First-principles data

Compound & Space group & Case & Functional & Result \\
\hline
Bi3SbS6 & P2_1 & - & r2SCAN+rVV10 & formation energy from the elements -0.34 eV per atom \\
Li2Ti3Pt2AuIn3 & I-4m2 & (1 0 3) face & r2SCAN & specific surface energy 1.46 J/m² \\
LiHfPdIn & F-43m & temperature: 600, bands: hse06, carriers: holes, doping: 19 & AMSET without the carriers' screening of phonons (r2SCAN's bands fitted to HSE06's, with spin-orbit coupling) & S (AMSET, p = 10¹⁹ cm⁻³, T = 600 K) 470 uV/K; maximum p-type power factor at 600 K from AMSET 91.6 μW/(cm K²); maximum p-type power factor along the best axis at 600 K from AMSET 91.6 μW/(cm K²); thermoelectric power factor (PF) anisotropy ratio, best/worst axis, with hole doping optimized for the best axis (AMSET, T = 600 K) 1.0; figure of merit zT at 600 K and optimal hole doping, using an assumed value of κ_l 1.97 \\
ordered W0.5Mo0.5Se2 & P-6m2 & - & r2SCAN+rVV10 & modulus of rigidity (G) 36 GPa; elastic modulus 88 GPa \\
skutterudite Ge3Ir2S3 & - & - & TASK & calculated direct–fundamental bandgap difference (TASK) 0.13 eV \\
TlPbMn2SeBr5 & P2_1/m & - & r2SCAN+U+rVV10 & maximum magnetic moment on an individual atom 4.50 Bohr magnetons \\
Li4Cd2P2Se & P-3m1 & - & r2SCAN+D4 & formation energy from the elements -0.82 eV per atom \\
CdAu2SnS4 & P2/c & - & r2SCAN & atomic volume 23.9 Å³ per atom \\